compound  symmetry  system  method  result
rhombohedral BiAlO<sub>3</sub>  R3c  vanadium substituting for Al, V doping level: 7.14%  PBEsol+DMFT  highest long-lived on-site d-electron moment in the paramagnetic (PM) phase 1.945 μ_B; maximum instantaneous local moment of a d shell 2.140 μ_B
trigonal V<sub>2</sub>CS<sub>2</sub>  P-3m1  -  PBEsol+DMFT  highest long-lived on-site d-electron moment in the paramagnetic (PM) phase 0.082 μ_B; maximum instantaneous local moment of a d shell 1.747 μ_B; quasiparticle mass enhancement 1.165
tetragonal Rh<sub>2</sub>CoSn  I4/mmm  (100) surface plane, thickness t = 8.0 Å  PBEsol+DMFT  highest long-lived on-site d-electron moment in the paramagnetic (PM) phase 1.862 μ_B; maximum instantaneous local moment of a d shell 1.988 μ_B
tetragonal Ba<sub>2</sub>Ti<sub>2</sub>O<sub>5</sub>  P4/mmm  Hf<sub>Ti</sub> center, site fraction 1/8  PBEsol+DMFT  highest long-lived on-site d-electron moment in the paramagnetic (PM) phase 0.609 μ_B; maximum instantaneous local moment of a d shell 1.506 μ_B